Calculated properties

- Ba3SrSn2O8 (space group Amm2): TPSS (remark: doubtful: it includes the strain energy of another functional's geometry) energy of mixing from Ba2SnO4 and Sr2SnO4 in the I4/mmm structure 6.867 meV/atom